DFT results

bare GaN(10-10), surface N atom (bonded to 3 Ga, and to B of the adsorbate; level with the adsorbate-free surface's top heavy atom) beside reacted B2H6 (rearranged), coverage 1.01 per nm² | HSE06 ΔSCF on r²SCAN+rVV10 geometries (remark: its lab check passed, but had no case like this; other products may be lower) | core-level N 1s binding energy (from the vacuum level of the adsorbate-free surface, calibrated to one measured line): 402.09 eV | core-level N 1s binding-energy shift (relative to the substrate's own line): 0.30 eV
AlN(0001) with 75% F coverage relative to the top-layer Al sites, N atom (bonded to 3 H, and to Al of the surface; donating 3 H bonds to F) of intact adsorbed NH3, surface concentration Γ = 1.00 nm⁻² | PBEsol ΔSCF on r²SCAN+rVV10 geometries (remark: its lab check passed, but had no case like this; the slab has an unscreened polarization field; the slab's own field lowers the top's lines by roughly 0.55 eV against the substrate's; a bond of the surface opens) | core-level N 1s binding energy (from the vacuum level of the adsorbate-free surface, calibrated to one measured line): 406.36 eV | core-level N 1s binding-energy shift (relative to the substrate's own line): 2.89 eV
β-Si3N4(0001) with 6.0 NH2 and 6.0 NH per nm², surface N atom (bonded to H and Si, and to Ta of the adsorbate; accepting an H bond from N, donating an H bond to N; 0.1 Å above the adsorbate-free surface's top heavy atom) beside the adsorbed product of the step N-H* + Ta(NtBu)(NEt2)3 → N-Ta(NtBu)(NEt2)2* + HNEt2, coverage 0.67 per nm² | r²SCAN ΔSCF on r²SCAN+rVV10 geometries (remark: its lab check passed, but had no case like this; the product may have lower forms) | core-level N 1s binding energy (from the vacuum level of the adsorbate-free surface, calibrated to one measured line): 400.81 eV | core-level N 1s binding-energy shift (relative to the substrate's own line): 0.39 eV | initial-state part of the N 1s shift (relative to the substrate's own line): 0.49 eV | final-state (screening) part of the N 1s shift (relative to the substrate's own line): -0.10 eV
monoclinic ZrO2(-111) hydroxylated to 4.5 bridged OH groups/nm², N atom (in C6H17HfN2O; bonded to 2 C and Hf, and to Zr of the surface) of the adsorbed product of the step O-Hf(NEtMe)3* + H2O → O-Hf(NEtMe)2(OH)* + HNEtMe (earlier: Hf(NEtMe)4 binds at O-H and loses NEtMe as HNEtMe), surface concentration Γ = 0.75 nm⁻² | PBEsol ΔSCF on r²SCAN+rVV10 geometries (remark: its lab check passed, but had no case like this; the product may have lower forms) | core-level N 1s binding energy (from the vacuum level of the adsorbate-free surface, calibrated to one measured line): 402.68 eV
bare Ti(0001), N atom (in C2H6N; bonded to 2 C, and to 2 Ti of the surface) of reacted SiMe2(NMe2)2 (split into C4H10NSi (on Ti), 2 × H (on Ti) and C2H6N (on Ti)), coverage 0.84 per nm² | r²SCAN ΔSCF on r²SCAN+rVV10 geometries (remark: its lab check passed, but had no case like this; other products may be lower) | core-level N 1s binding energy (from the Fermi level, calibrated to one measured line): 398.58 eV
α-cristobalite SiO2(101) with 4.9 single silanols per nm², N atom (in C4H13N2OV; bonded to 2 C and V; one of 2 alike) of the adsorbed product of the step O-V(NMe2)3* + H2O → O-V(NMe2)2(OH)* + HNMe2 (earlier: V(NMe2)4 binds at O-H and loses NMe2 as HNMe2), coverage 0.61 per nm² | PBEsol ΔSCF on r²SCAN+rVV10 geometries (remark: its lab check passed, but had no case like this; the product may have lower forms) | core-level N 1s binding energy (from the vacuum level of the adsorbate-free surface, calibrated to one measured line): 404.23 eV
clean TiN(100), surface N atom (bonded to 5 Ti, and to Al of the adsorbate; level with the adsorbate-free surface's top heavy atom) beside intact adsorbed AlHMe2, surface concentration Γ = 0.86 nm⁻² | PBEsol ΔSCF on r²SCAN+rVV10 geometries (remark: its lab check passed, but had no case like this) | core-level N 1s binding energy (from the Fermi level, calibrated to one measured line): 397.36 eV | core-level N 1s binding-energy shift (relative to the substrate's own line): -0.08 eV
Si0.5Ge0.5(100) with every Si–Ge dimer saturated by OH (on Si) and H (on Ge), adjacent dimers in a row oppositely oriented, N atom (in N2, which has no bond to the surface; bonded to N; accepting an H bond from O; one of 2 alike) of reacted N2O (split into N2 (with no bond to the surface) and O (on Si)), surface concentration Γ = 0.82 nm⁻² | r²SCAN ΔSCF on r²SCAN+rVV10 geometries (remark: one random arrangement of the alloy; other products may be lower; less sure, as electrons probably drifted into a level that the hole pulls down; a charge-transfer final state, so the main line may lie higher) | core-level N 1s binding energy (from the vacuum level of the adsorbate-free surface, calibrated to one measured line): 405.68 eV
(0001) face of wurtzite-structure ZnO after hydroxylation, carrying 5.6 OH bridges per nm², N atom (bonded to 3 Si, and to Zn of the surface) of intact adsorbed trisilylamine, surface concentration Γ = 0.92 nm⁻² | r²SCAN ΔSCF on r²SCAN+rVV10 geometries (remark: its lab check passed, but had no case like this; the slab has an unscreened polarization field; the slab's own field lowers the top's lines by roughly 0.2 eV against the substrate's; at best metastable, as a reacted form is lower; a bond of the surface opens) | core-level N 1s binding energy (from the vacuum level of the adsorbate-free surface, calibrated to one measured line): 401.09 eV